| Crystal | Space group | Method | Remark | Result |
|---|---|---|---|---|
| monoclinic Sr4CdSnP2As2 | Pm | SCAN | - | calculated E_gap 0.80 eV |
| CdZn2TeSe2 | Cm | GGA-PBEsol | doubtful | ε_∞ (isotropic average) 8.248; isotropically averaged refractive index n(λ → ∞) 2.872 |